First-principles data

According to rev-vdW-DF2, SiHI₂ on Si-terminated CoSi₂(111) with 5.4 Co atoms per nm² preadsorbed (simulation cell of 1.12 nm² in the surface plane) (remark: this method missed its lab check on clean surfaces) has an E_form (ref. HI(g), SiH₄(g), H₂(g)) of -4.61 eV.
According to HISS, an interstitial O defect in the near-interface region of an amorphous HfO₂/monolayer WSe₂ stack (0.1 Å into the monolayer WSe2 from interface 1, bonded to 1 Hf + 1 Se at charge 0, bonded to 3 Hf at charge -2, Fermi level at the VBM of monolayer WSe2, against O2 molecules) (remark: one site in one model; includes a wider rearrangement of the stack; not converged with the cell's size; not checked against measurements) has a formation energy of the defect with charge q = 0 of -0.27 eV and a formation energy of the defect with charge q = -1 of 0.57 eV.
According to hybrid DFT (HSE06), a Si vacancy near the interface of pseudomorphic Ge on Si(001) (4.8 Å into the Si from interface 1, at a site bonded to 4 Si, Fermi level at the VBM of Ge, against Si) (remark: one site in one model; not checked against measurements) has a formation energy of the defect with charge q = 0 of 4.12 eV, a formation energy of the defect with charge q = -1 of 3.91 eV and a formation energy of the defect with charge q = -2 of 3.81 eV.
At the optB88-vdW//rev-vdW-DF2 level, atomic O adsorbed on Ru(0001) precovered with 3.1 Me-amd per nm² (1.59 nm² cell, Me-amd: N,N'-dimethylacetamidinate) (remark: the same calculation in rev-vdW-DF2 missed its lab check on clean surfaces) shows a formation energy ΔE_f with respect to gaseous H₂O and H₂ of -0.66 eV.
According to r2SCAN+rVV10//rev-vdW-DF2, cyclo[C(CHO)CHCHCHCH] adsorbed on Ir(100) (remark: the same calculation in rev-vdW-DF2 missed its lab check) has an E_form (ref. H₂O(g), CH₄(g), H₂(g)) of 5.17 eV.
At the optB88-vdW//rev-vdW-DF2 level, atomic O adsorbed on Si-terminated PtSi(011) (axes b < a < c) precovered with 15.8 Si per nm² (simulation cell of 1.58 nm² in the surface plane) (remark: the same calculation in rev-vdW-DF2 missed its lab check on clean surfaces; the search may have missed a lower arrangement of the layer) shows a formation energy ΔE_f with respect to gaseous H₂O and H₂ of -1.13 eV.
According to HISS, fluorine incorporated in place of oxygen in an amorphous InGaZnO₄ network quenched at 270 kelvin per picosecond (oxygen position formerly bound to gallium (1.80 Å) and indium (2.16, 2.17 Å), electron chemical potential at the CBM, atomic references ½F₂ and ½O₂) (remark: a learned potential made the glass; not checked against measurements; one site in one model; includes a lasting rearrangement of the glass) has a formation energy at charge +1 of -0.29 eV.
At the HISS level, interstitial O near the a-HfO₂/a-In₃GaZn₂O₈ interface (4.3 Å into the amorphous In3GaZn2O8 from interface 2, bonded to 1 In + 2 O at charge +2, bonded to 3 In + 1 Zn at charge -2, Fermi level at the VBM of amorphous In3GaZn2O8, against O2 molecules) (remark: one site in one model; includes a wider rearrangement of the stack; not converged with the cell's size; not checked against measurements) shows a formation energy of the defect with charge q = -1 of 3.35 eV and a formation energy of the defect with charge q = -2 of 4.65 eV.
At the RPBE//rev-vdW-DF2 level, CH₃CHCH₃ on Al-terminated NiAl(100) (remark: the same calculation in rev-vdW-DF2 missed its lab check) shows a formation energy ΔE_f with respect to gaseous CH₄ and H₂ of 1.92 eV.
At the HISS level, interstitial H near the interface of Al2O3 on Al0.25Ga0.75N(0001) (4.8 Å into the amorphous Al2O3 from interface 1, the Ga face, (0001), of Al0.25Ga0.75N against Al2O3, bonded to 1 O at charge +1, bonded to 1 Al at charge -1, Fermi level at the VBM of Al0.25Ga0.75N, against H2 molecules) (remark: one site in one model; not checked against measurements) shows a formation energy of the defect with charge q = +1 of -3.24 eV and a formation energy of the defect with charge q = -1 of 4.21 eV.
At the optB86b-vdW on r2SCAN geometries level, a neutral Si vacancy in TiSi (Pnma) (remark: not checked against measurements) shows an E_f (bulk Si reference) of 2.80 eV.
At the optB88-vdW//rev-vdW-DF2 level, N(CH₃)₂ on Si-terminated Mo₃Si(110) with 8.9 C atoms per nm² preadsorbed (simulation cell of 1.35 nm² in the surface plane) (remark: the same calculation in rev-vdW-DF2 missed its lab check on clean surfaces; the surface itself rearranges; may include a further rebuilding of the surface) shows an E_form (ref. CH₄(g), NH₃(g), H₂(g)) of 0.41 eV and a change in E_ads with respect to the pristine surface (positive = less strongly bound) of -0.51 eV.
At the DFT (r2SCAN) level, interstitial oxygen close to the interface of SiO₂ with the (1-100) face of 4H-SiC (5.5 Å into the 4H-SiC from interface 2, bonded to 1 C + 1 Si at charge 0, bonded to 4 Si at charge -2, Fermi level at the VBM of 4H-SiC, against O2 molecules) (remark: one site in one model; not checked against measurements) shows a formation energy of the defect with charge q = 0 of 1.19 eV and a formation energy of the defect with charge q = -1 of 4.16 eV.
At the RPBE//rev-vdW-DF2 level, atomic C adsorbed on Si-terminated tetragonal WSi2(112) precovered with 4.8 F per nm² (1.24 nm² cell) (remark: the same calculation in rev-vdW-DF2 missed its lab check on clean surfaces; the surface itself rearranges) shows a formation energy ΔE_f with respect to gaseous CH₄ and H₂ of 2.68 eV and a change in E_ads with respect to the pristine surface (positive = less strongly bound) of 0.22 eV.
According to DFT (r2SCAN), interstitial O near the interface of amorphous HfO2 on amorphous In2O3 (6.8 Å into the amorphous In2O3 from interface 1, bonded to 1 In + 2 O at charge +2, bonded to 4 In at charge -2, Fermi level at the VBM of amorphous In2O3, against O2 molecules) (remark: one site in one model; the defect moves or rebonds away from this site; not checked against measurements) has a formation energy of the defect with charge q = +1 of 0.26 eV and a formation energy of the defect with charge q = 0 of 0.73 eV.
According to optB88-vdW//rev-vdW-DF2, Al(CH₃)* on Rh(100) (remark: the same calculation in rev-vdW-DF2 missed its lab check) has an E_form (ref. Al(s), CH₄(g), H₂(g)) of -1.85 eV.